1. reaction Rh(acac)(cod)* → Rh(cod)* + acac* on Rh(111) precovered with 0.6 acac per nm², 1.57 nm² cell, acac: acetylacetonate, cod: 1,5-cyclooctadiene: rev-vdW-DF2 (remark: this method missed its lab check on clean surfaces' barriers; DFT didn't follow the whole path; the clean surface's value is doubtful) coverage-induced shift of the transition-state energy from its clean-surface value, both relative to the gas phase 0.02 eV
2. isolated neutral F–Cr diatomic system, lowest electronic state found, head-on collision, by centre-of-mass energy: scalar-relativistic LDA (remark: not checked against measurements) minimum internuclear distance at a collision energy of 1 eV 1.282 Å, minimum internuclear distance at a collision energy of 3 eV 1.242 Å, minimum internuclear distance at a collision energy of 10 eV 1.142 Å, minimum internuclear distance at a collision energy of 30 eV 0.976 Å, minimum internuclear distance at a collision energy of 100 eV 0.747 Å, minimum internuclear distance at a collision energy of 300 eV 0.563 Å
3. polar orthorhombic ZrO$_2$ (space group 29) with cation-site Er at 6.25% and compensating O vacancies on 1.56% of the O sublattice, (001) film at +2% biaxial strain, one quasi-random Zr30Er2O63 cell: r2SCAN (remark: not checked against measurements) orientationally averaged static dielectric constant, clamped cell 28.6, through-thickness static dielectric constant at fixed strain 31.0, mean electronic dielectric constant 4.93, ε$_{aa}$(0) at fixed strain, a being the long axis 22.5, static dielectric constant along b at fixed strain 32.4, static dielectric constant parallel to the polarization axis c at constant strain 31.0
4. a-SiN:H with 20 at.% H (Si$_{44}$N$_{62}$H$_{26}$ model), one triplet O2 molecule, at one cell's bottleneck, in a ring of 9 Si and 9 N atoms, centred 1.79 Å from the nearest atom of the undisturbed glass, closest contact O to H 1.99 Å: transition-state theory on r2SCAN+rVV10 (remark: not checked against measurements; the glass is a bond-switching model; the search can miss sites where the gas takes an electron or reacts; for the intact gas, which may also react with the glass; uncertain by an order of magnitude or more; a real film may be far more permeable) decadic logarithm of the gas permeability coefficient in mol·m⁻¹·s⁻¹·Pa⁻¹ for that cell at infinite dilution and 25 °C -28.5, decadic logarithm of the gas permeability coefficient in mol·m⁻¹·s⁻¹·Pa⁻¹ for that cell at infinite dilution and 200 °C -23.6, decadic logarithm of the gas permeability coefficient in mol·m⁻¹·s⁻¹·Pa⁻¹ for that cell at infinite dilution and 400 °C -21.1
5. fluorinated β-Ga$_2$O$_3$(010) with 11.6 F/nm², reaction Ga* + 3 F* + 2 pyridine(g) → Ga vacancy + GaF3(py)2(g) (py = pyridine) at a top Ga atom (originally bonded to 3 F and 2 O), 1.37 nm² cell: ωB97M-V//r2SCAN+rVV10 (remark: not checked against measurements; the surface is metastable, as it has a lower form) overall reaction energy per atom removed 2.24 eV
6. gaseous CF2CH2OH: ωB97M-V//ωB97X-D3(BJ) (remark: not checked against measurements) electron affinity (adiabatic) 1.24 eV
7. amorphous InGaZnO_x (In/Ga/Zn molar ratio 10/1/1), O atom (neighbours Ga at 1.88 Å (which has 4 O), In at 2.14 Å (5 O), In at 2.40 Å (6 O)), defect-free, quenched sample 4, 1 eV broadening, energy scale calibrated to ZnO's measured peak: r2SCAN with a full core hole (remark: such values missed their lab check; a learned potential made the glass) O K-edge absorption onset at a cross section of 0.25 Mb 531.50 eV, intensity-weighted mean energy of the O K-edge absorption (528–548 eV) 538.18 eV, photon energy at the only peak of the oxygen K-edge X-ray absorption spectrum 533.9 eV
8. clean ruthenium (0001) surface, ordered monolayer of the phosphonic acid C6H7O3P (R-PO(OH)2 → RPO3* + H2, R = phenyl), 3.97 molecules per nm², 2 per cell: BEEF-vdW on rev-vdW-DF2 geometries (remark: this kind of calculation missed its lab check; such changes were mostly too negative) work function shift ΔΦ on coating -1.08 eV
9. gaseous Te(OEt)2, name: diethoxotellurium: binary-encounter-Bethe (BEB) theory on Hartree-Fock orbitals with an ωB97M-V threshold (remark: not checked against measurements) electron-impact ionisation rate coefficient for Maxwellian electrons at kT = 2 eV 6.8e-16 m³/s, electron-impact ionisation rate coefficient for Maxwellian electrons at kT = 3 eV 4.3e-15 m³/s, electron-impact ionisation rate coefficient for Maxwellian electrons at kT = 5 eV 2.5e-14 m³/s, electron-impact ionisation rate coefficient for Maxwellian electrons at kT = 10 eV 1.2e-13 m³/s
10. CH2C adsorbed on Mo/Si-terminated tetragonal MoSi2(110): optB88-vdW//rev-vdW-DF2 (remark: the same calculation in rev-vdW-DF2 missed its lab check) formation energy ΔE$_f$ with respect to gaseous CH$_4$ and H$_2$ 1.50 eV
11. (2×1) phase of H-covered Si(001), reaction Sn (second layer) + Si (top layer) → Sn (top layer) + Si (second layer) (direct exchange between the top two layers; the two bonded atoms swap places directly, with no adatom or vacancy to help), 2.36 nm² cell: RPBE//r2SCAN+rVV10 (remark: not checked against measurements) reaction energy (ΔE$_{rxn}$) -0.01 eV
12. hexagonal La$_2$O$_3$, La-site Zn: r2SCAN Bader charge on Zn for defect charge state q = +1 1.29 e, Bader charge on Zn for defect charge state q = -1 1.27 e, Bader charge on Zn for defect charge state q = -3 0.13 e
13. reaction cyclo[CH2CH2CH2CH2CH2]* → cyclo[CH2CH2CH2CH2CH]* + H* on Mo/N-terminated β-Mo2N(001): harmonic transition-state theory on rev-vdW-DF2 (remark: this method missed its lab check on barriers) log10(k$_f$/s⁻¹) at 200 °C 6.7, log10(k$_f$/s⁻¹) at 300 °C 7.7, log10(k$_f$/s⁻¹) at 400 °C 8.5, lg(k$_{rev}$/s⁻¹) at 300 °C, site-normalised, unit coverages 5.5, base-10 logarithm of the reactive sticking coefficient at 300 °C -2.9
14. reaction Ge(GeH$_3$)Cl$_3$(g) → GeCl$_3$(g) + GeH$_3$(g): PBE0-D3(BJ)//ωB97X-D3(BJ) (remark: not checked against measurements) BDE at 0 K 2.82 eV
15. EtCpH adsorbed on the Ir(111) surface, EtCpH: 1-ethylcyclopentadiene: optB88-vdW//rev-vdW-DF2 (remark: the same calculation in rev-vdW-DF2 missed its lab check) adsorption energy ΔE$_{ads}$ (exothermic negative) -2.46 eV, formation energy ΔE$_f$ with respect to gaseous CH$_4$ and H$_2$ 4.62 eV
16. N substituting for O, with F added, near the a-Al$_2$O$_3$/a-InGaZnO$_4$ interface, 2.5 Å into the amorphous InGaZnO4 from interface 1: HSE06 (remark: one site in one model) total spin moment in charge state +2 2 μ_B, maximum on-site spin moment from Hirshfeld partitioning, on N, charge state +2 0.95 μ_B
17. F at the coincidence boundary between Rh (111) and TiN (001), one solute atom per 1.00 nm², matched at 16:11 surface cells, rotated by 4.3°, TiN strained by 2.4% and -0.8%: r2SCAN (remark: not checked against measurements; an idealized interface, with no sites tried inside the TiN; the host has moments that may be an artifact) solute free-surface segregation energy, Rh fracture surface vs bulk Rh substitutional site (negative if favourable) -3.71 eV
18. gas-phase reaction Zr(MeCp)(NMe2)3 → Zr(MeCp)H(NMe2)2 + MeN=CH2: PBE0-D3(BJ) (remark: not checked against measurements) one-step activation enthalpy at 298 K 190.2 kJ mol⁻¹, Δ‡S (one step, 298 K, 1 bar) -29 J/(mol K)
19. organosilica glass (SiCOH) with equimolar CH3 and Si (model composition Si$_{22}$C$_{22}$O$_{33}$H$_{66}$), reaction Si-O + HF → Si-F + H-O of one molecule with one Si-O bond, at one 1.63 Å bond picked for a low product, with the attacked Si bonded to 3 O and 1 C, and the leaving O to 2 Si at an angle of 135° to the bond: r2SCAN on r2SCAN+rVV10 geometries (remark: barely checked against measurements; the glass is a bond-switching model; probably about 0.2 eV too low, to judge by coupled cluster on molecules) energy of the transition state with respect to the separated reactants (free molecule and glass) 0.80 eV, activation energy relative to the molecule's lowest-energy state next to the bond 0.91 eV
20. amorphous InGaZnO_x (In/Ga/Zn molar ratio 2/1/1), In atom (bonded to 6 O; 2.72 Å from the defect) at interstitial H (charge -1; as a hydroxyl; nearest metals Ga at 2.5 Å, Ga at 2.6 Å, In at 2.7 Å, In at 2.7 Å and In at 2.8 Å): LAK on r2SCAN geometries (remark: such values missed their lab check, which had only other elements; a learned potential made the glass; metals trap two of the electrons, and in HSE06 such forms are almost never as stable as charge +1; includes a lasting rearrangement of the glass) ¹¹⁵In quadrupolar coupling constant C_Q 153 MHz
21. reactant complex of the gas-phase abstraction Ir(EtCp)(chd) + CH3 → Ir(cyclo[CH2CHCHCHCHCH])(EtCp) + CH4, doublet; chd: 1,3-cyclohexadiene: ωB97X-D3(BJ) molar entropy at 298 K and 1 bar referenced to the isolated reactants -95.7 J/(mol K), overall charge on the first reactant's atoms by Hirshfeld (stockholder) partitioning 0.00 e, α minus β electron population on the first reactant's atoms 0.01
22. Si(100)-(2×1), with one H on each dimer atom, inhibitor layer of 3-hexyne (bound by hexyne + H* → C6H11*), 1.18 nm² cell: HSE06-D3(BJ)//r2SCAN+rVV10 (remark: r2SCAN+rVV10 missed its lab check on layers' densities and losses; this layer may not form) reaction energy per molecule for raising the grafting density from 0 to 0.8 nm⁻² -2.25 eV, reaction energy per molecule for raising the grafting density from 0.8 to 1.7 nm⁻² -2.37 eV, reaction energy per molecule for raising the grafting density from 1.7 to 2.5 nm⁻² -2.33 eV, reaction energy per molecule for raising the grafting density from 2.5 to 3.4 nm⁻² -1.92 eV, reaction energy per molecule for raising the grafting density from 3.4 to 4.2 nm⁻² -0.46 eV
23. cubic Dy$_2$O$_3$, Dy-site Ga, on the 8a site with 6 O neighbours at a mean 2.28 Å, in the growth that favours it most, with chemical potentials relative to the elements of -3.89 eV for Ga and -7.83 eV for Dy: r2SCAN with HSE06 band edges (remark: the guest's 4f shell is frozen; not checked against measurements) E$_f$(q = +2, E$_F$ = E$_{VBM}$) 0.31 eV, E$_f$(q = 0, E$_F$ = E$_{VBM}$) 1.36 eV, E$_f$(q = -1, E$_F$ = E$_{VBM}$) 6.41 eV, E$_f$(q = -2, E$_F$ = E$_{VBM}$) 10.66 eV, E$_{form}$ (E$_F$ at midgap) 1.36 eV
24. clean C54-TiSi$_2$(001) slab, surface Si atom (bonded to 3 Si and 4 Ti, and to Si of the adsorbate; level with the adsorbate-free surface's top heavy atom) beside reacted SiCl4 (split into Cl3Si (on Si and Ti) and Cl (on Ti)), coverage 0.64 per nm²: r2SCAN ΔSCF on r2SCAN+rVV10 geometries (remark: its lab check passed, but had no case like this; the thin slab distorts; the surface is metastable, as it has a lower form; other products may be lower) Si 2p3/2 core-level binding energy (CLBE, Fermi-level reference, aligned to one measured peak) 99.30 eV, Si 2p3/2 relative binding energy (substrate line set to zero) 0.32 eV, Si 2p3/2 CLS in the initial-state approximation, relative to the substrate peak 0.28 eV, screening component of the substrate-referenced silicon 2p3/2 binding-energy shift 0.04 eV